Calculated properties

With HSE06 on r2SCAN geometries, we obtain for an O atom (bonded to 1 Ga and 2 Zn at 1.83 to 1.98 Å) in amorphous InGaZnO4 of low density (5.53 g/cm³) (defect-free, quenched sample 3) (remark: such values missed their lab check; a learned potential made the glass) a quadrupole coupling C_Q of ¹⁷O of -4.68 MHz.
With one-shot HSE06 on r2SCAN+rVV10 orbitals and geometries, we obtain for a free-standing (001) slab of nonpolar orthorhombic (Pbcn) Hf0.5Zr0.5O2 with 8 cation layers (pristine surface, alternating planes of hafnium and zirconium, indexed using lattice parameters 5.0, 5.7 and 5.2 Å) (remark: not checked against measurements; the k-mesh can miss a band edge) an ionisation energy (mean of both faces) of 7.60 eV, an electron affinity (mean of both faces) of 2.37 eV and a calculated band gap (counting any surface states) of 5.24 eV.